At the r2SCAN meta-GGA level, F_i at the In0.25Ga0.75N/GaN(0001) heterointerface (2.85×10¹⁴ cm⁻²) shows an energy change on moving from the main interface site to an interstitial site in the interior of GaN of 0.65 eV, an interfacial interstitial energy relative to the main interface site of 0.00 eV and an energy change on moving from the main interface site to an interstitial site in the interior of In0.25Ga0.75N of -0.03 eV.
According to r²SCAN with HSE06 band edges, Re3In/ZrO2 (remark: a learned potential made the glass; doubtful) has an EF − Ev at the interface of 3.763 eV.
At the r²SCAN+rVV10 with HSE06 band edges level, P-62m Pd2Si(10-10)/P4_2/ncm AuI(001) (remark: this method failed a lab check: a barrier's change between two metals on one substrate) shows an Ec − EF at the interface of 1.18 eV and an EF − Ev at the interface of 0.92 eV.
According to dielectric-dependent PBE0, the Sc0.5Si0.5O1.5N0.17/GaN interface (remark: a learned potential made the glass) has a theoretical Eg of the dielectric of 6.576 eV.